{"compound": "Si in place of C close to the boundary between the SiO₂ film and the 4H-SiC(11̄00) substrate", "system": "layer: amorphous SiO₂, distance from interface 1: 0.2 Å, bonded atoms: 1 O + 3 Si", "method": "DFT-r2SCAN", "remark": "one site in one model; the same calculation in HSE06 missed its lab check", "(+1/0) charge transition level above the VBM of 4H-SiC [eV]": 0.24}